Ru(tmm)(CO)3 adsorbed on Ru(0001) precovered with 3.1 tmm per nm², 1.59 nm² cell, tmm: trimethylenemethane | optB88-vdW//rev-vdW-DF2 (remark: a rough estimate, and no saddle; the path's top lies elsewhere) | penetration energy of the molecule through the preadsorbed layer vs. gas phase 0.91 eV